Calculated properties

BaCs2Pb2S4 (space group C2/m)
functional: r2SCAN + spin-orbit coupling
hole-band spin splitting: 0.00 meV
k-linear spin-splitting coefficient of the valence band: 0.00 eV Å
spin-orbit-induced spin splitting in the conduction band: 0.00 meV
SOC-induced spin-splitting parameter α (conduction band): 0.00 eV Å

C8H6AgN3O2 (space group P21/c)
functional: r2SCAN + spin-orbit coupling
hole-band spin splitting: 0.00 meV
k-linear spin-splitting coefficient of the valence band: 0.00 eV Å
spin-orbit-induced spin splitting in the conduction band: 0.00 meV
SOC-induced spin-splitting parameter α (conduction band): 0.00 eV Å

HgNaS2Tl (space group C2/m)
functional: r2SCAN + spin-orbit coupling
hole-band spin splitting: 0.00 meV
k-linear spin-splitting coefficient of the valence band: 0.00 eV Å
spin-orbit-induced spin splitting in the conduction band: 0.00 meV
SOC-induced spin-splitting parameter α (conduction band): 0.00 eV Å

Zn(HSeO3)2·4H2O (space group C2/c)
functional: r2SCAN + spin-orbit coupling
hole-band spin splitting: 0.00 meV
k-linear spin-splitting coefficient of the valence band: 0.00 eV Å
spin-orbit-induced spin splitting in the conduction band: 0.00 meV
SOC-induced spin-splitting parameter α (conduction band): 0.00 eV Å

Br2ILi3 (space group Cc)
functional: r2SCAN + spin-orbit coupling
hole-band spin splitting: 0.00 meV
spin-orbit-induced spin splitting in the conduction band: 0.00 meV

Ge2O12STa2 (space group Cc)
functional: r2SCAN + spin-orbit coupling
hole-band spin splitting: 0.00 meV
spin-orbit-induced spin splitting in the conduction band: 100 meV

C12H9BrClN3O3 (space group Cc)
functional: r2SCAN + spin-orbit coupling
hole-band spin splitting: 0.00 meV
spin-orbit-induced spin splitting in the conduction band: 0.00 meV

MgCO3 (magnesium carbonate) (space group P321)
functional: r2SCAN + spin-orbit coupling
hole-band spin splitting: 1 meV
spin-orbit-induced spin splitting in the conduction band: 0.00 meV

SrSnS2 (space group Pmn21)
functional: r2SCAN + spin-orbit coupling
hole-band spin splitting: 2 meV
spin-orbit-induced spin splitting in the conduction band: 59 meV

O5RbSc3 (space group Pnma)
functional: r2SCAN + spin-orbit coupling
hole-band spin splitting: 0.00 meV
k-linear spin-splitting coefficient of the valence band: 0.00 eV Å
spin-orbit-induced spin splitting in the conduction band: 0.00 meV
SOC-induced spin-splitting parameter α (conduction band): 0.00 eV Å

BaBiIO6 (space group P312)
functional: r2SCAN + spin-orbit coupling
hole-band spin splitting: 5 meV
spin-orbit-induced spin splitting in the conduction band: 220 meV

Cs2F5RbSr (space group Immm)
functional: r2SCAN + spin-orbit coupling
hole-band spin splitting: 0.00 meV
k-linear spin-splitting coefficient of the valence band: 0.00 eV Å
spin-orbit-induced spin splitting in the conduction band: 0.00 meV
SOC-induced spin-splitting parameter α (conduction band): 0.00 eV Å

Cl6SnTl2Zn (space group P1)
functional: r2SCAN + spin-orbit coupling
hole-band spin splitting: 4 meV
k-linear spin-splitting coefficient of the valence band: 0.14 eV Å
spin-orbit-induced spin splitting in the conduction band: 160 meV

Ba4O12ReScW (space group R3m)
functional: r2SCAN + spin-orbit coupling
hole-band spin splitting: 0.00 meV
spin-orbit-induced spin splitting in the conduction band: 19 meV
SOC-induced spin-splitting parameter α (conduction band): 0.09 eV Å

BrH6LiN2 (space group C2/c)
functional: r2SCAN + spin-orbit coupling
hole-band spin splitting: 0.00 meV
k-linear spin-splitting coefficient of the valence band: 0.00 eV Å
spin-orbit-induced spin splitting in the conduction band: 0.00 meV
SOC-induced spin-splitting parameter α (conduction band): 0.00 eV Å

BrCl3Se (space group Cc)
functional: r2SCAN + spin-orbit coupling
hole-band spin splitting: 6 meV
k-linear spin-splitting coefficient of the valence band: 0.11 eV Å
spin-orbit-induced spin splitting in the conduction band: 9 meV

BeTe2Zn (space group Cm)
functional: r2SCAN + spin-orbit coupling
hole-band spin splitting: 0.00 meV
k-linear spin-splitting coefficient of the valence band: 0.11 eV Å
spin-orbit-induced spin splitting in the conduction band: 15 meV

Ag2Cl6PdRb2 (space group C2/m)
functional: r2SCAN + spin-orbit coupling
hole-band spin splitting: 0.00 meV
k-linear spin-splitting coefficient of the valence band: 0.00 eV Å
spin-orbit-induced spin splitting in the conduction band: 0.00 meV
SOC-induced spin-splitting parameter α (conduction band): 0.00 eV Å

BrI2Na5O (space group Immm)
functional: r2SCAN + spin-orbit coupling
hole-band spin splitting: 0.00 meV
k-linear spin-splitting coefficient of the valence band: 0.00 eV Å
spin-orbit-induced spin splitting in the conduction band: 0.00 meV
SOC-induced spin-splitting parameter α (conduction band): 0.00 eV Å

C4H3N5 (space group P21/c)
functional: r2SCAN + spin-orbit coupling
hole-band spin splitting: 0.00 meV
k-linear spin-splitting coefficient of the valence band: 0.00 eV Å
spin-orbit-induced spin splitting in the conduction band: 0.00 meV
SOC-induced spin-splitting parameter α (conduction band): 0.00 eV Å

LiCeAgSe3 (space group P21/m)
functional: r2SCAN + spin-orbit coupling
hole-band spin splitting: 0.00 meV
k-linear spin-splitting coefficient of the valence band: 0.00 eV Å
spin-orbit-induced spin splitting in the conduction band: 0.00 meV
SOC-induced spin-splitting parameter α (conduction band): 0.00 eV Å

BiCa2PRb2 (space group P4mm)
functional: r2SCAN + spin-orbit coupling
hole-band spin splitting: 0.00 meV
spin-orbit-induced spin splitting in the conduction band: 0.00 meV
SOC-induced spin-splitting parameter α (conduction band): 0.16 eV Å

Ag2InSbS4 (space group Pmn21)
functional: r2SCAN + spin-orbit coupling
hole-band spin splitting: 0.00 meV
k-linear spin-splitting coefficient of the valence band: 0.06 eV Å
spin-orbit-induced spin splitting in the conduction band: 0.00 meV

Al2B28Zr (space group P1)
functional: r2SCAN + spin-orbit coupling
hole-band spin splitting: 0.00 meV
spin-orbit-induced spin splitting in the conduction band: 11 meV

Ba3O9Pt2Zr (space group P63/mmc)
functional: r2SCAN + spin-orbit coupling
hole-band spin splitting: 0.00 meV
k-linear spin-splitting coefficient of the valence band: 0.00 eV Å
spin-orbit-induced spin splitting in the conduction band: 0.00 meV
SOC-induced spin-splitting parameter α (conduction band): 0.00 eV Å

Si4Sr3 (space group P42/mnm)
functional: r2SCAN + spin-orbit coupling
hole-band spin splitting: 0.00 meV
k-linear spin-splitting coefficient of the valence band: 0.00 eV Å
spin-orbit-induced spin splitting in the conduction band: 0.00 meV
SOC-induced spin-splitting parameter α (conduction band): 0.00 eV Å

C20H12F4N2 (space group P21/c)
functional: r2SCAN + spin-orbit coupling
hole-band spin splitting: 0.00 meV
k-linear spin-splitting coefficient of the valence band: 0.00 eV Å
spin-orbit-induced spin splitting in the conduction band: 0.00 meV
SOC-induced spin-splitting parameter α (conduction band): 0.00 eV Å

Ta2Ir2InSb (space group I-42d)
functional: r2SCAN + spin-orbit coupling
hole-band spin splitting: 0.00 meV
k-linear spin-splitting coefficient of the valence band: 0.06 eV Å
spin-orbit-induced spin splitting in the conduction band: 0.00 meV

Bi2Ca2Mg (space group Cmc21)
functional: r2SCAN + spin-orbit coupling
hole-band spin splitting: 18 meV
k-linear spin-splitting coefficient of the valence band: 0.82 eV Å
spin-orbit-induced spin splitting in the conduction band: 0.00 meV
SOC-induced spin-splitting parameter α (conduction band): 0.18 eV Å

O24P6Sn5 (space group R-3)
functional: r2SCAN + spin-orbit coupling
hole-band spin splitting: 0.00 meV
k-linear spin-splitting coefficient of the valence band: 0.00 eV Å
spin-orbit-induced spin splitting in the conduction band: 0.00 meV
SOC-induced spin-splitting parameter α (conduction band): 0.00 eV Å

B6BaKO12Y (space group R3)
functional: r2SCAN + spin-orbit coupling
hole-band spin splitting: 8 meV
spin-orbit-induced spin splitting in the conduction band: 0.00 meV

Ag2AuF8Tl (space group P-1)
functional: r2SCAN + spin-orbit coupling
hole-band spin splitting: 0.00 meV
k-linear spin-splitting coefficient of the valence band: 0.00 eV Å
spin-orbit-induced spin splitting in the conduction band: 0.00 meV
SOC-induced spin-splitting parameter α (conduction band): 0.00 eV Å